According to r2SCAN+rVV10//rev-vdW-DF2, adsorbed BHI₂ on Mo(321) (remark: the same calculation in rev-vdW-DF2 missed its lab check on binding energies; some starts fell apart, so it may be short-lived) has an adsorption Gibbs free energy ΔG$_{ads}$(T, p) at T = 200 °C and p = 10 Pa, harmonic approximation of -0.28 eV, an adsorption Gibbs free energy ΔG$_{ads}$(T, p) at T = 300 °C and p = 10 Pa, harmonic approximation of -0.02 eV and an adsorption Gibbs free energy ΔG$_{ads}$(T, p) at T = 400 °C and p = 10 Pa, harmonic approximation of 0.23 eV.

At the optB88-vdW//rev-vdW-DF2 level, NH3 adsorbed on Ru(10-11) (remark: the same calculation in rev-vdW-DF2 missed its lab check on binding energies) shows an adsorption Gibbs free energy ΔG$_{ads}$(T, p) at T = 200 °C and p = 10 Pa, harmonic approximation of -0.11 eV, an adsorption Gibbs free energy ΔG$_{ads}$(T, p) at T = 300 °C and p = 10 Pa, harmonic approximation of 0.10 eV and an adsorption Gibbs free energy ΔG$_{ads}$(T, p) at T = 400 °C and p = 10 Pa, harmonic approximation of 0.31 eV.